Simulation summary

We ran r²SCAN on W4Ga (Cmme) and found that its calculated band gap is 0.00 eV. We ran r²SCAN+rVV10 on tetragonal PdSe (palladium monoselenide) (P4₂/mmc) and found that its net magnetic moment is 0.00 μB/atom. We ran derived from HSE06, and from the study of doping limits (r²SCAN+rVV10, against HSE06's band edges) on Al7Sb2Te8 (P1) and found that its span between the two doping limits is 0.61 eV. When cubic CdIn₃SbTe₄ (Pa-3) is calculated with r²SCAN+rVV10, the density is 5.96 g/cm³, the energy above competing phases is 38 meV/atom and the cohesive energy is 2.83 eV/atom. When orthorhombic LaTh₂Ru₃ (Pmmn) is calculated with r²SCAN (remark: with spin-orbit coupling), the energy above competing phases is 52 meV/atom. When As2S9 (R32) is calculated with r²SCAN+rVV10, without spin-orbit coupling, averaged at 300 K, over all directions, the mean hole mass is 3.56 mₑ. We ran r²SCAN on tetragonal La₃SiN₄ (I4/mcm) and found that its calculated band gap is 0.00 eV. We ran r²SCAN on the (210) surface plane of cubic SrCuGa (P2₁3) and found that its work function is 3.34 eV. When orthorhombic MgHf₂O₅ (Cmcm) (ion: Cu, by: interstitial, directions: 1) is calculated with HSE06 (on a learned potential's structures, which DFT didn't relax again where its forces were small, with any size correction from that potential's own relaxations, and in HSE06's lattice) (remark: here with no correction for the supercell's size), the migration barrier for interstitial Cu along the easiest path, by HSE06 is 1.29 eV. When rhombohedral Cr₂Br₃Cl₃ (R3) is calculated with r²SCAN+U+rVV10, the barrier to sliding is 0.98 meV/Å². When monoclinic PbPoO₃ (P2₁/c) is calculated with r²SCAN, the volume is 17.2 Å³/atom. We ran band alignment in G0W0 (on r²SCAN's bands) on the (-112) surface plane of triclinic GeSbO₃(AsO₄) (P-1) and found that its ionisation energy by G0W0 is 10.68 eV and its electron affinity by G0W0 at the most stable face is 5.27 eV. We ran r²SCAN on MgPdSi (Pnma) and found that its formation energy is -0.55 eV/atom. When interstitial He in ScZrRhAg (P4/nmm) is calculated with r²SCAN (remark: in a cell of 16 atoms), the binding energy of one added He atom is -1.89 eV and the volume that one added He atom takes up is 13.8 Å³. When tetragonal TiSn₂O₆ (P4₂/mnm) is calculated with HSE06, the calculated band gap is 3.58 eV. We ran r²SCAN on neutral v_N in monoclinic Ca₂PaN₃ (C2/c) (N-rich growth conditions) and found that its formation energy is 4.33 eV. When a neutral In vacancy in In2Mo4N3 (P-6m2) is calculated with r²SCAN, the change of the net moment by a vacancy is 0.00 μB. When rhombohedral MoO₃ (molybdic anhydride) (R3c) is calculated with r²SCAN+U, the net magnetic moment is 0.00 μB/atom. When the (001) surface plane of tetragonal CuGeSbTe (P-42₁m) is calculated with r²SCAN+rVV10, the surface energy is 0.49 J/m2. When tetragonal MgIn₁₀Se₁₆ (P-4m2) is calculated with r²SCAN+rVV10, the net magnetic moment is 0.00 μB/atom. When the (100) surface plane of orthorhombic Mo₃OsPt₂ (Pmma) (slab: large) is calculated with r²SCAN, the adsorption energy of H2O by r2SCAN is -0.90 eV, the adsorption energy of NH3 by r2SCAN is -1.33 eV and the adsorption energy of H2O less that of NH3 by r2SCAN is 0.42 eV. When interstitial N in Ti20Ga7Sn8 (Pmma) is calculated with r²SCAN, the binding energy of one added N atom is 4.04 eV, the volume that one added N atom takes up is -1.0 Å³ and the change of the cell's net moment with one N atom added is 0.11 μB. We ran r²SCAN+rVV10 on tetragonal Ba₃Ge₄ (P-4m2) and found that its mean surface energy of the equilibrium shape is 0.46 J/m², its share of the equilibrium shape on its main form of face is 52 %, its flatness of the equilibrium shape is 1.62, its elongation of the equilibrium shape is 1, its sphericity of the equilibrium shape is 0.86 and its formation energy of a 5 nm particle is -0.503 eV per atom. When Ti2Te3 (R-3) is calculated with r²SCAN+rVV10, the formation energy is -0.87 eV/atom.